Computed values

Formula, Symmetry, Case, Theory, Remark, Anisotropic component (A∥ − A_iso)/2 of the ⁹¹Zr hyperfine tensor [MHz]
monoclinic ZrO2, P21/c, "Cl on O's site next to N on O's site, charge +3, spin 1/2, on the O site with 3 Zr at a mean 2.09 Å and the O site with 3 Zr at a mean 2.09 Å, about C1 symmetry, nucleus: Zr with 7 O at 2.07 to 2.29 Å, 3.02 Å from the atom with the most spin", DD-PBE0 on HSE06 geometries, the isotropic part lacks core polarization, -1.84
ordered Hf0.5Zr0.5O2, Pc, "Si-Sr pair (Si_Hf–Sr_Hf), polar orthorhombic phase, Hf and Zr in alternate (001) planes, charge -1, spin 1/2, about C1 symmetry, nucleus: Zr with 7 O at 2.05 to 2.27 Å, 2.27 Å from the atom with the most spin", r²SCAN on HSE06 geometries, this charge is never the stable one; the isotropic part lacks core polarization; in a test radical the isotropic part was over 25% off the all-electron value, 0.40
monoclinic HfO2, P21/c, "Ba on Hf's site next to Zr on Hf's site, charge -1, spin 1/2, about C1 symmetry, nucleus: Zr with 7 O at 1.93 to 2.28 Å, part of the defect, 4.68 Å from the atom with the most spin", DD-PBE0 on HSE06 geometries, this charge is never the stable one; the isotropic part lacks core polarization, -0.08